* Pt3In3Sn2 (Pm): PBEsol volumetric mass density 11.82 g/cm3, mean distance to the closest neighbouring atom 2.708 angstrom, length of lattice vector a 6.222 angstrom, unit-cell parameter b 3.855 angstrom, cell parameter along the c axis 6.851 angstrom, cell angle beta (conventional cell) 93.93 °
* rock-salt CsH: PBEsol volumetric mass density 3.649 g/cm3, mean distance to the closest neighbouring atom 3.123 angstrom, length of lattice vector a 6.247 angstrom, average of the 6 shortest interatomic distances from the Cs site 3.123 angstrom [observed: density 3410 kg/m³ (298 K), a = 6.376 Å (rock salt, X-ray diffraction)]
* alpha-CTa2: PBEsol volumetric mass density 15.19 g/cm3, mean distance to the closest neighbouring atom 2.180 angstrom, length of lattice vector a 3.096 angstrom, cell parameter along the c axis 4.924 angstrom, average of the 3 shortest interatomic distances from the Ta site 2.180 angstrom [observed: density 15.1 g/cm³ (298 K), a = 3.1, c = 4.94 Å (CdI2 type (C6))]
* Hf2Au (I4/mmm): PBEsol volumetric mass density 15.54 g/cm3, mean distance to the closest neighbouring atom 2.935 angstrom, length of lattice vector a 3.207 angstrom, cell parameter along the c axis 11.51 angstrom, average of the 12 shortest interatomic distances from the Au site 3.026 angstrom [observed: a = 3.231, c = 11.606 Å (C11b)]
* zinc-blende ZnO: PBE volumetric mass density 5.488 g/cm3, mean distance to the closest neighbouring atom 2.000 angstrom, length of lattice vector a 4.618 angstrom, average of the 4 shortest interatomic distances from the O site 2.000 angstrom [observed: a = 4.463 Å (zinc blende); ZnO (P63mc): density 5.61 g/cm³ (bulk)]
* Na6LiCuS4 (C2/m): PBEsol volumetric mass density 2.091 g/cm3, mean distance to the closest neighbouring atom 2.482 angstrom, length of lattice vector a 13.64 angstrom, unit-cell parameter b 6.824 angstrom, cell parameter along the c axis 6.309 angstrom, cell angle beta (conventional cell) 114.4 °
* In3P2As (P3m1): PBEsol volumetric mass density 5.067 g/cm3, mean distance to the closest neighbouring atom 2.559 angstrom, length of lattice vector a 4.204 angstrom, cell parameter along the c axis 10.30 angstrom, average of the 4 shortest interatomic distances from the In site 2.575 angstrom
* C15 CaPt2 (Fd-3m): r2SCAN volumetric mass density 12.71 g/cm3, mean distance to the closest neighbouring atom 2.864 angstrom, length of lattice vector a 7.660 angstrom, average of the 6 shortest interatomic distances from the Pt site 2.708 angstrom [observed: a = 7.625 Å (MgCu2 type)]
* ordered Ge0.375Si0.625 (R3m): PBE volumetric mass density 3.448 g/cm3, mean distance to the closest neighbouring atom 2.390 angstrom, length of lattice vector a 3.937 angstrom, cell parameter along the c axis 38.56 angstrom, average of the 4 shortest interatomic distances from the Ge site 2.428 angstrom
* CsMn2P2 (I4/mmm), spins alternating (110) planes: PBEsol volumetric mass density 4.836 g/cm3, mean distance to the closest neighbouring atom 2.504 angstrom
* LiSbCr4O8 (Imm2): PBEsol volumetric mass density 5.089 g/cm3, mean distance to the closest neighbouring atom 1.996 angstrom, length of lattice vector a 6.049 angstrom, unit-cell parameter b 6.050 angstrom, cell parameter along the c axis 8.286 angstrom, average of the 4 shortest interatomic distances from the Sb site 2.111 angstrom
* TlGaSSe (P3m1): PBE+D3(BJ) volumetric mass density 6.197 g/cm3, mean distance to the closest neighbouring atom 2.544 angstrom, length of lattice vector a 3.867 angstrom, cell parameter along the c axis 15.93 angstrom, average of the 4 shortest interatomic distances from the Tl site 2.680 angstrom
* MgTi2O5 (Cmc2_1): PBE volumetric mass density 3.564 g/cm3, mean distance to the closest neighbouring atom 1.926 angstrom, length of lattice vector a 3.766 angstrom, unit-cell parameter b 9.951 angstrom, cell parameter along the c axis 9.947 angstrom, minimum Ti–neighbor distance d_min 1.871 angstrom [observed: MgTi2O5 (Cmcm): density 3.58 g/cm³]
* NaO (P63/mmc): r2SCAN volumetric mass density 2.054 g/cm3, mean distance to the closest neighbouring atom 2.298 angstrom, length of lattice vector a 3.980 angstrom, cell parameter along the c axis 4.597 angstrom, minimum Na–neighbor distance d_min 2.298 angstrom [observed: NaO (P-62m): density 2.61 g/cm³]
* Mn2FePd9 (P4/mmm): PBE volumetric mass density 10.40 g/cm3, mean distance to the closest neighbouring atom 2.751 angstrom, length of lattice vector a 3.910 angstrom, cell parameter along the c axis 11.74 angstrom, average of the 12 shortest interatomic distances from the Pd site 2.765 angstrom
* CuIn5Se8 (F-43m): r2SCAN volumetric mass density 5.898 g/cm3, mean distance to the closest neighbouring atom 2.596 angstrom, length of lattice vector a 11.27 angstrom, average In-site bond length (first coordination sphere) 2.741 angstrom